Simulation summary

DFT (r2SCAN) run on crystalline Ta₃HfN₄ gate electrode on a-HfO₂ (remark: a learned potential made the glass; this method failed its lab check) finished: WF_eff = 4.454 eV